Simulation summary

[r²SCAN] CuAl₂ (I4/mcm), decohesion between adjacent (100) planes, C16 structure, cleavage through an atomic plane whose atoms are apportioned to both fragments, Al termination on both faces: P-wave modulus perpendicular to the plane = 200 GPa
[r²SCAN] TiSi₂ (Cmcm), decohesion between adjacent (011) planes, C49 structure, lattice parameters ordered a < c < b, corrugated separation plane with 0.40 Å interdigitation, Si on top on both faces: P-wave modulus perpendicular to the plane = 326 GPa